Computed values

Bi2MgO6(110) deposited on BAs(110)
functional: r2SCAN+rVV10
work of separation (WoS): 3.45 J m⁻²
minimum distance across the interface d_min: 1.31 angstrom
interface dipole barrier: 2.03 eV